PBEsol predicts that randomly placed O atoms on C sites in TaC (Fm-3m) (12.0 per 100 lattice sites, or 24% of the C sites) has a root-mean-square displacement of the atoms from their lattice sites of 0.16 Å and a largest principal strain against the perfect crystal at equal volume (in any cell, uncertain by up to 2 points) of 0.5 %.
PBEsol predicts that randomly placed interstitial N atoms in W (Im-3m) (6.0 per 100 lattice sites) has a root-mean-square displacement of the atoms from their lattice sites of 0.14 Å, a largest principal strain against the perfect crystal at equal volume (in any cell, uncertain by up to 2 points) of 1.1 % and a mean number of W neighbors of an interstitial of 5.9.
PBEsol predicts that atomic site-swapping disorder in platinum silicide (Pnma) (degree of long-range order η = 0.76, 1 for perfect order, 0 for a random alloy) (remark: the perfect host distorts too; part may come from the host's own distortion; the lattice partly rebuilt itself on relaxing; a cell changed shape, which a film might not allow) has a root-mean-square displacement of the atoms from their lattice sites of 0.38 Å and a largest principal strain against the perfect crystal at equal volume (in any cell, uncertain by up to 2 points) of 4.2 %.
PBEsol gives Cl randomly substituted for C in tungsten carbide (P-6m2) (5.9 defects per 100 lattice sites, i.e. 12% of the C sublattice) a root-mean-square displacement of the atoms from their lattice sites of 0.07 Å and a largest principal strain against the perfect crystal at equal volume (in any cell, uncertain by up to 2 points) of 0.2 %.
PBEsol gives randomly placed Si vacancies in Pt2Si (I4/mmm) (6.1 per 100 lattice sites, or 18% of the Si sites) (remark: even the perfect host changes shape in PBEsol, so it may not keep this structure) a root-mean-square displacement of the atoms from their lattice sites of 0.09 Å and a largest principal strain against the perfect crystal at equal volume (in any cell, uncertain by up to 2 points) of 0.9 %.
PBEsol predicts that Al randomly substituted for Ca in CaAl2 (Fd-3m) (5.9 defects per 100 lattice sites, i.e. 18% of the Ca sublattice) has a root-mean-square displacement of the atoms from their lattice sites of 0.09 Å and a largest principal strain against the perfect crystal at equal volume (in any cell, uncertain by up to 2 points) of 0.4 %.
PBEsol gives a random distribution of interstitial oxygen in ruthenium monosilicide (Pm-3m) (N_defects/N_sites = 6.1/100) a root-mean-square displacement of the atoms from their lattice sites of 0.24 Å, a largest principal strain against the perfect crystal at equal volume (in any cell, uncertain by up to 2 points) of 2.4 %, a mean number of Si neighbors of an interstitial of 2 and a mean number of Ru neighbors of an interstitial of 2.1.
PBEsol gives randomly placed Al atoms on Cu sites in CuAl (C2/m) (3.0 per 100 lattice sites, or 6% of the Cu sites) a root-mean-square displacement of the atoms from their lattice sites of 0.06 Å and a largest principal strain against the perfect crystal at equal volume (in any cell, uncertain by up to 2 points) of 0.7 %.
PBEsol predicts that randomly placed Al atoms on Ir sites in IrAl (Pm-3m) (6.1 per 100 lattice sites, or 12% of the Ir sites) has a root-mean-square displacement of the atoms from their lattice sites of 0.06 Å and a largest principal strain against the perfect crystal at equal volume (in any cell, uncertain by up to 2 points) of 0.6 %.
PBEsol gives randomly placed Si atoms on Al sites in Al (Fm-3m) (5.8 per 100 lattice sites) a root-mean-square displacement of the atoms from their lattice sites of 0.03 Å and a largest principal strain against the perfect crystal at equal volume (in any cell, uncertain by up to 2 points) of 1.2 %.
PBEsol gives a random distribution of interstitial boron in ruthenium (P6_3/mmc) (N_defects/N_sites = 3.1/100) a root-mean-square displacement of the atoms from their lattice sites of 0.06 Å, a largest principal strain against the perfect crystal at equal volume (in any cell, uncertain by up to 2 points) of 0.1 % and a mean number of Ru neighbors of an interstitial of 6.
PBEsol predicts that randomly distributed Si vacancies in tantalum disilicide (P6_222) (3.2 defects per 100 lattice sites, i.e. 5% of the Si sublattice) has a root-mean-square displacement of the atoms from their lattice sites of 0.05 Å and a largest principal strain against the perfect crystal at equal volume (in any cell, uncertain by up to 2 points) of 0.2 %.
PBEsol predicts that randomly distributed Ti vacancies in titanium disilicide (Cmcm) (12.1 defects per 100 lattice sites, i.e. 36% of the Ti sublattice) (remark: a cell changed shape, which a film might not allow) has a root-mean-square displacement of the atoms from their lattice sites of 0.20 Å and a largest principal strain against the perfect crystal at equal volume (in any cell, uncertain by up to 2 points) of 3.1 %.
PBEsol gives antisite disorder in VSi2 (P6222) (long-range order parameter 0.76, where 1 is ordered and 0 random) a root-mean-square displacement of the atoms from their lattice sites of 0.20 Å and a largest principal strain against the perfect crystal at equal volume (in any cell, uncertain by up to 2 points) of 1.1 %.
PBEsol predicts that Al randomly substituted for Sc in scandium trialuminide (Pm-3m) (5.8 defects per 100 lattice sites, i.e. 23% of the Sc sublattice) has a root-mean-square displacement of the atoms from their lattice sites of 0.04 Å and a largest principal strain against the perfect crystal at equal volume (in any cell, uncertain by up to 2 points) of 0.1 %.
PBEsol predicts that randomly distributed Lu vacancies in LuAl2 (Fd-3m) (5.9 defects per 100 lattice sites, i.e. 18% of the Lu sublattice) has a root-mean-square displacement of the atoms from their lattice sites of 0.06 Å and a largest principal strain against the perfect crystal at equal volume (in any cell, uncertain by up to 2 points) of 0.3 %.
PBEsol predicts that C randomly substituted for N in titanium nitride (Fm-3m) (2.9 defects per 100 lattice sites, i.e. 6% of the N sublattice) has a root-mean-square displacement of the atoms from their lattice sites of 0.01 Å and a largest principal strain against the perfect crystal at equal volume (in any cell, uncertain by up to 2 points) of 0.2 %.
PBEsol predicts that O randomly substituted for N in tantalum nitride (P-6m2) (2.9 defects per 100 lattice sites, i.e. 6% of the N sublattice) has a root-mean-square displacement of the atoms from their lattice sites of 0.01 Å and a largest principal strain against the perfect crystal at equal volume (in any cell, uncertain by up to 2 points) of 0.1 %.
PBEsol gives antisite disorder in Al5Mo (R-3c) (long-range order parameter -0.01, where 1 is ordered and 0 random) (remark: a cell changed shape, which a film might not allow) a root-mean-square displacement of the atoms from their lattice sites of 0.15 Å and a largest principal strain against the perfect crystal at equal volume (in any cell, uncertain by up to 2 points) of 4.8 %.
PBEsol gives a random distribution of interstitial hydrogen in nickel monoaluminide (Pm-3m) (N_defects/N_sites = 11.8/100) a root-mean-square displacement of the atoms from their lattice sites of 0.08 Å, a largest principal strain against the perfect crystal at equal volume (in any cell, uncertain by up to 2 points) of 0.5 %, a mean number of Ni neighbors of an interstitial of 2 and a mean number of Al neighbors of an interstitial of 0.1.
PBEsol gives Mo randomly substituted for Al in ruthenium aluminide (Pm-3m) (2.8 defects per 100 lattice sites, i.e. 6% of the Al sublattice) a root-mean-square displacement of the atoms from their lattice sites of 0.02 Å and a largest principal strain against the perfect crystal at equal volume (in any cell, uncertain by up to 2 points) of 0.1 %.
PBEsol predicts that randomly distributed Si vacancies in tungsten disilicide (I4/mmm) (3.2 defects per 100 lattice sites, i.e. 5% of the Si sublattice) has a root-mean-square displacement of the atoms from their lattice sites of 0.06 Å and a largest principal strain against the perfect crystal at equal volume (in any cell, uncertain by up to 2 points) of 1.1 %.
PBEsol gives a random distribution of interstitial boron in rhodium (Fm-3m) (N_defects/N_sites = 12.0/100) a root-mean-square displacement of the atoms from their lattice sites of 0.12 Å, a largest principal strain against the perfect crystal at equal volume (in any cell, uncertain by up to 2 points) of 0.2 % and a mean number of Rh neighbors of an interstitial of 6.
PBEsol predicts that Al randomly substituted for Nb in niobium trialuminide (I4/mmm) (D0₂₂ structure, 3.1 defects per 100 lattice sites, i.e. 12% of the Nb sublattice) has a root-mean-square displacement of the atoms from their lattice sites of 0.05 Å and a largest principal strain against the perfect crystal at equal volume (in any cell, uncertain by up to 2 points) of 1.0 %.